Calculated properties

| Formula | Symmetry | Case | Functional | Remark | Result |
|---|---|---|---|---|---|
| N on O's site with added H near the interface of amorphous Al2O3 on amorphous InGaZnO4 | - | 2.5 Å into the amorphous InGaZnO4 from interface 1 | HSE06 | one site in one model; includes a wider rearrangement of the stack; the passivant doesn't stay bonded at the defect; not checked against measurements | E_b(H) at constant q = +5 (vs. free H atom, E_b > 0 means bound) 3.29 eV |
| decomposition of SiH4* to SiH3* + H* over silicon-terminated Mo3Si(110) with preadsorbed bromine (7.4 atoms/nm²) | - | A = 1.35 nm² | rev-vdW-DF2 | this method missed its lab check on clean surfaces' barriers; the layer rearranges into a higher form than its reference, and a lower one may exist; an adsorbed state may be short-lived | reverse barrier referenced to the products adsorbed separately 0.35 eV |
| Ge4SeS3 | P-1 | interstitial Ni, an ordered alloy | HSE06 | - | nearest-neighbour distance d_NN of Ni (neighbour: Ge), charge +2 2.36 Å; nearest-neighbour distance d_NN of Ni (neighbour: S), charge +1 2.24 Å; nearest-neighbour distance d_NN of Ni (neighbour: S), charge 0 2.13 Å; nearest-neighbour distance d_NN of Ni (neighbour: S), charge -2 2.16 Å |
| monoclinic HfO2 | P21/c | Y on Hf's site next to Y on Hf's site, charge -1, spin 1/2, about C1 symmetry, nucleus: O with 2 Hf at 2.00 to 2.09 Å and 1 Y at 2.17 Å, 2.82 Å from the atom with the most spin | HSE06 | a lower, rearranged state exists | atomic p spin population ρ_p (PAW sphere) 0.023 electrons |
| Hf on Ga's site with added H near the interface of amorphous Al2O3 on β-Ga2O3(-201) | - | β-Ga2O3, 2.3 Å from interface 1 | HSE06 | one site in one model; its depth differs with its charge; not checked against measurements | binding energy (positive if bound) relative to a free H atom (Fermi level at the VBM of β-Ga2O3) 5.25 eV; binding energy (positive if bound) relative to a free H atom (Fermi level at mid-gap of β-Ga2O3) 3.16 eV; binding energy (positive if bound) relative to a free H atom (Fermi level at the CBM of β-Ga2O3) 1.06 eV |
| Pt(cod)* + O* → Pt(cyclo[CH2CH2CHCHCH2CHCHCH])* + OH* on Pt(111) | - | cod: 1,5-cyclooctadiene | r2SCAN+rVV10//rev-vdW-DF2 | the same calculation in rev-vdW-DF2 missed its lab check | transition-state energy relative to the separately adsorbed reactants 1.39 eV |
| 4H-SiC | P63mc | Ge on Si's site next to a vacancy of Si, on the quasi-cubic site of Si and the quasi-cubic site of Si, net spin 2 μB at charge -2 and 1 μB at charge -3 | r2SCAN | the spin is unsure; the pair isn't bound at some charges; such values missed their lab check | free-to-bound emission linewidth at 0 K (hole capture in charge state -3) 0.32 eV |
| alpha-quartz SiO2 | P3221 | Ga on Si's site next to interstitial Cu, charge -1, spin 1/2, about C1 symmetry, nucleus: O with 2 Si at 1.61 to 1.69 Å, 2.77 Å from the atom with the most spin | r2SCAN on HSE06 geometries | this charge is never the stable one; in a test radical the isotropic part was over 25% off the all-electron value | ¹⁷O A_iso -90.0 MHz; anisotropic part b of the ¹⁷O hyperfine interaction (A∥ = a_iso + 2b) -17.7 MHz |
| reaction of [WO2(C2HO4)(C2O4)(OH)]²⁻ with C2H2O4 in water to give [WO(C2O4)3]²⁻ plus 2 H2O | - | ligand, in any protonation state: oxalate | PBE0-D3(BJ)/SMD//B3LYP-D4 with 12 explicit outer waters | not checked against measurements, and ωB97M-V/SMD's mean absolute error on binding constants is 2.5 log units | log K at 25 °C -5.6 |
| H loss from SiH4* to give SiH3* and H* on the Si-terminated (112) facet of tetragonal-phase WSi2 already carrying 14.5 O adatoms per nm² | - | A = 1.24 nm² | optB88-vdW//rev-vdW-DF2 | the same calculation in rev-vdW-DF2 missed its lab check on clean surfaces' barriers; the surface itself rearranges; the layer has a lower arrangement that the search missed; the barrier may be too high, as the path starts above the reactants' lowest state; the layer rearranges into a higher form than its reference, and a lower one may exist; may include a further rebuilding of the surface | transition-state energy relative to the adsorbed reactant 2.37 eV |
| GaN (gallium(III) nitride) | - | manganese–indium defect pair (Mn_Ga–In_Ga), charge +1, spin 3/2, about C1 symmetry, nucleus: Ga with 4 N at 1.92 to 1.95 Å, 3.26 Å from the atom with the most spin | PBEsol on HSE06 geometries | - | nuclear quadrupole coupling constant (NQCC) of gallium-69 11.0 MHz; spin-up minus spin-down electron count in the atom's Voronoi cell 0.016 electrons |
| NbB2 | P6/mmm | H trapped at a vacancy of Nb, H next to 1 B, including the vacancy's formation, H taken from H2 gas, removed Nb referred to the pure element | PBEsol on rescaled r2SCAN geometries | not checked against measurements; the real crystal is probably full of vacancies, unlike this ideal one | solution energy without ZPE correction 2.85 eV; solution energy E_sol with r²SCAN ZPE 2.92 eV |
| tetragonal TiO2 (titania) | I41/amd, No. 141 | anatase, tension in the [110] direction, remaining stresses allowed to relax | r2SCAN | past the first instability in r2SCAN | volumetric strain at a tensile strain of 7.5% 1.5 %; volumetric strain at a tensile strain of 10% 2.1 %; volumetric strain at a tensile strain of 12.5% 2.8 %; volumetric strain at a tensile strain of 15% 3.6 %; volumetric strain at a tensile strain of 17.5% 4.4 %; volumetric strain at a tensile strain of 20% 5.4 % |
| In-Ga-O in the amorphous phase (In:Ga at. ratio 3:1) | - | O vacancy holding one H (charge +1) | r2SCAN | not checked against measurements; a learned potential made the glass; with the core hole its sign may differ; some sites aren't minima in HSE06; some sites include a lasting rearrangement of the glass | 1σ dispersion of the initial-state O 1s binding energy shift among 24 sites, averaged per site over O within 4 Å of the defect, relative to the same atoms without the defect 0.07 eV |
| tetragonal CuAl2 (copper dialuminide) | I4/mcm, No. 140 | random distribution of Nb on the Al sublattice, 18% of Al sites, equivalent to 11.9 per 100 total lattice sites, no thermal vibrations, isotropic average | LDA + Kubo-Greenwood on PBEsol geometries | - | residual (zero-temperature) resistivity 119 μΩ·cm; residual electrical resistivity normalized by defect concentration 10 μΩ cm per % of sites |
| C | Fd-3m | Be on C's site next to Mg on C's site, charge +1, spin 1/2, about Cs symmetry, nucleus: Mg with 1 Be at 1.91 Å and 8 C at 2.02 to 2.58 Å, part of the defect, 2.02 Å from the atom with the most spin | DD-PBE0 on HSE06 geometries | the isotropic part lacks core polarization | A_iso(²⁵Mg) 5.76 MHz; b(²⁵Mg) = (A∥ − a)/2 2.71 MHz |